Simulation summary

BaMg3 (P63/mmc), (0001) surface, 8.0 Å film by LDA (remark: doubtful: it includes the strain energy of another functional's geometry) -> surface energy per unit area 0.54 J/m^2
tetragonal HfZr$_{3}$VN$_{5}$ (110) surface (I4mm), film thickness 4.5 Å by r²SCAN (remark: not the ground state) -> surface energy per unit area 1.59 J/m^2
monoclinic CaNi$_{3}$Sb$_{2}$ (100) surface (C2/m), film thickness 7.1 Å by LDA (remark: doubtful: it includes the strain energy of another functional's geometry) -> surface energy per unit area 1.30 J/m^2
orthorhombic MnSnSb$_{2}$O$_{8}$ (010) surface (Cmmm), film thickness 6.8 Å by r²SCAN (remark: not the ground state) -> surface energy per unit area 0.60 J/m^2
hexagonal LaRhGa (11$\bar{2}$0) surface (P6$_{3}$/mmc), film thickness 6.5 Å by GGA-PBEsol (remark: doubtful: the cell's symmetry or starting geometry may have kept it from a lower structure) -> surface energy per unit area 1.37 J/m^2
monoclinic Sr$_{5}$Ga$_{2}$ (100) surface (C2/c), film thickness 9.0 Å by r²SCAN -> surface energy per unit area 0.46 J/m^2
RuAl6Si2 (P-62m), (10-10) surface, 17.5 Å film by HSE (remark: doubtful: it includes the strain energy of another functional's geometry) -> surface energy per unit area 0.84 J/m^2
tetragonal YSc$_{2}$ZrSb$_{2}$ (100) surface (I4mm), film thickness 8.3 Å by HSE12s (remark: doubtful: it includes the strain energy of another functional's geometry) -> surface energy per unit area 1.19 J/m^2
trigonal Ir$_{2}$In$_{3}$ (0001) surface (P$\bar{3}$m1), film thickness 16.5 Å by r²SCAN -> surface energy per unit area 1.10 J/m^2
monoclinic Pd$_{5}$Ag$_{2}$ (001) surface (C2/c), film thickness 3.6 Å by HSE (remark: doubtful: it includes the strain energy of another functional's geometry) -> surface energy per unit area 1.34 J/m^2
VIr2 (I41/amd), (001) surface, 5.8 Å film by GGA-PBEsol -> surface energy per unit area 3.70 J/m^2
trigonal Ru$_{2}$CoNi$_{3}$ (11$\bar{2}$0) surface (P3m1), film thickness 7.8 Å by r²SCAN (remark: doubtful: it includes the strain energy of another functional's geometry) -> surface energy per unit area 2.50 J/m^2
rhombohedral MgScPd$_{4}$Ga$_{2}$ (10$\bar{1}$0) surface (R$\bar{3}$m), film thickness 3.8 Å by optPBE-vdW (remark: doubtful: it includes the strain energy of another functional's geometry) -> surface energy per unit area 1.27 J/m^2
MoSn5 (I4/mcm), (100) surface, 3.6 Å film by PET-OMat-S (machine-learned potential) -> surface energy per unit area 0.71 J/m^2
orthorhombic TaPt$_{2}$Si$_{3}$ (010) surface (Pmc2$_{1}$), film thickness 9.3 Å by HSE (remark: doubtful: it includes the strain energy of another functional's geometry) -> surface energy per unit area 2.55 J/m^2
trigonal Rh$_{2}$NiZn$_{3}$ (10$\bar{1}$0) surface (P$\bar{3}$m1), film thickness 10.8 Å by BEEF-vdW (remark: doubtful: it includes the strain energy of another functional's geometry) -> surface energy per unit area 1.81 J/m^2
orthorhombic LuBiO$_{3}$ (100) surface (Pnma), film thickness 6.1 Å by HSE -> surface energy per unit area 0.81 J/m^2
tetragonal TiAu$_{2}$Al (110) surface (P4/mmm), film thickness 6.5 Å by r²SCAN -> surface energy per unit area 1.21 J/m^2
tetragonal NbW$_{2}$Ge$_{2}$Si$_{4}$ (110) surface (I4mm), film thickness 4.6 Å by MACE-MPA-0 (machine-learned potential) -> surface energy per unit area 1.54 J/m^2
trigonal YbAl$_{2}$Si$_{2}$ (11$\bar{2}$0) surface (P$\bar{3}$m1), film thickness 16.5 Å by GGA-PBEsol -> surface energy per unit area 1.20 J/m^2
WIr3 (Pm-3m), (111) surface, 4.5 Å film by SOGGA -> surface energy per unit area 2.86 J/m^2
cubic AcSCl (110) surface (F$\bar{4}$3m), film thickness 17.2 Å by HSE -> surface energy per unit area 0.45 J/m^2
tetragonal Ni$_{2}$CuAl (100) surface (I4/mmm), film thickness 9.3 Å by HSE (remark: doubtful: it includes the strain energy of another functional's geometry) -> surface energy per unit area 2.03 J/m^2
trigonal Fe$_{4}$Co (10$\bar{1}$1) surface (P$\bar{3}$m1), film thickness 8.4 Å by GGA-PBEsol (remark: doubtful) -> surface energy per unit area 3.45 J/m^2